Calculated properties

Compound & Functional & Remark & Result \\
\hline
Au(111) on LaOBr(001) (matlockite structure) & r²SCAN+rVV10 with HSE06 band edges & - & barrier height Φ$_{Bn}$ 2.17 eV \\
WSi2 on InGaAs2(001) & r²SCAN with HSE06 band edges & this method failed a lab check: a barrier's change between two contacts on one III–V crystal; this method failed a lab check: a barrier's change between two nitrides or other such compounds on Si or Ge & barrier height Φ$_{Bn}$ -0.0250 eV; barrier height Φ$_{Bp}$ 0.544 eV \\
MgAg(100) (Pm$\bar{3}$m) contact on Ga$_{2}$O$_{3}$(01$\bar{1}$2) (R$\bar{3}$c) & r²SCAN+rVV10 with HSE06 band edges & this method failed a lab check: a barrier's change between two metals on one substrate & barrier height Φ$_{Bn}$ 0.153 eV; barrier height Φ$_{Bp}$ 4.48 eV \\
ErSi/AlAs(110) Schottky contact & r²SCAN with HSE06 band edges & this method failed a lab check: a barrier's change between two contacts on one III–V crystal; this method failed a lab check: a barrier's change between two nitrides or other such compounds on Si or Ge; 4f levels left out & barrier height Φ$_{Bn}$ 0.441 eV; barrier height Φ$_{Bp}$ 1.55 eV \\
Sb(0001) (R$\bar{3}$m) contact on AlP(110) (F$\bar{4}$3m) & r²SCAN+rVV10 with HSE06 band edges & this method failed a lab check: a barrier's change between two metals on one substrate & barrier height Φ$_{Bn}$ 0.851 eV; barrier height Φ$_{Bp}$ 1.41 eV \\
Pm-3m BaNbO3(110) on Pnnm CaBr2(010) & r²SCAN+rVV10 with HSE06 band edges & this method failed a lab check: a barrier's change between two metals on one substrate & barrier height Φ$_{Bn}$ 1.66 eV; barrier height Φ$_{Bp}$ 4.22 eV \\
Y$_{2}$BiO$_{2}$(001) (I4/mmm) contact on InGaSb$_{2}$(001) (P$\bar{4}$m2) [zincblende (100)] & r²SCAN+rVV10 with HSE06 band edges & this method failed a lab check: a barrier's change between two metals on one substrate & barrier height Φ$_{Bn}$ -0.196 eV; barrier height Φ$_{Bp}$ 0.309 eV \\
Fd-3m Bi2Ru2O7(111) on Cmc21 K2Se3(110) & r²SCAN+rVV10 with HSE06 band edges & this method failed a lab check: a barrier's change between two metals on one substrate & barrier height Φ$_{Bn}$ 0.216 eV; barrier height Φ$_{Bp}$ 1.27 eV \\
C$_{49}$-TiSi$_{2}$/ZnTe(110) Schottky contact & r²SCAN with HSE06 band edges & this method failed a lab check: a barrier's change between two contacts on one III–V crystal; this method failed a lab check: a barrier's change between two nitrides or other such compounds on Si or Ge & barrier height Φ$_{Bn}$ 1.17 eV; barrier height Φ$_{Bp}$ 0.789 eV \\
ScPt(110) (Pm$\bar{3}$m) contact on CdSnP$_{2}$(110) (I$\bar{4}$2d) & r²SCAN+rVV10 with HSE06 band edges & this method failed a lab check: a barrier's change between two metals on one substrate & barrier height Φ$_{Bn}$ 0.0196 eV; barrier height Φ$_{Bp}$ 1.18 eV \\
R-3m Sb(0001) on Pmna PdP2O6(210) & r²SCAN+rVV10 with HSE06 band edges & this method failed a lab check: a barrier's change between two metals on one substrate & barrier height Φ$_{Bn}$ 2.27 eV; barrier height Φ$_{Bp}$ 1.68 eV \\
Pm-3m PrMg(110) on Pnma SrZrO3(010) & r²SCAN+rVV10 with HSE06 band edges & this method failed a lab check: a barrier's change between two metals on one substrate; 4f levels left out & barrier height Φ$_{Bn}$ 0.952 eV; barrier height Φ$_{Bp}$ 4.35 eV \\
I41md TaAs(103) on F-43m ZnSe(110) & r²SCAN+rVV10 with HSE06 band edges & this method failed a lab check: a barrier's change between two metals on one substrate & barrier height Φ$_{Bn}$ 0.960 eV; barrier height Φ$_{Bp}$ 1.38 eV \\
WSi$_{2}$/BAs(110) Schottky contact & r²SCAN with HSE06 band edges & this method failed a lab check: a barrier's change between two contacts on one III–V crystal; this method failed a lab check: a barrier's change between two nitrides or other such compounds on Si or Ge & barrier height Φ$_{Bn}$ 1.51 eV; barrier height Φ$_{Bp}$ 0.253 eV \\
Fm-3m NiSi2(111) on F-43m BP(111)A, fit 3 & r²SCAN+rVV10 with HSE06 band edges & this method failed a lab check: a barrier's change between two metals on one substrate & barrier height Φ$_{Bn}$ 1.62 eV; barrier height Φ$_{Bp}$ 0.330 eV \\
Im-3m Cr(110) on I-42d AgGaSe2(101) & r²SCAN+rVV10 with HSE06 band edges & this method failed a lab check: a barrier's change between two metals on one substrate & barrier height Φ$_{Bn}$ 0.771 eV; barrier height Φ$_{Bp}$ 0.618 eV \\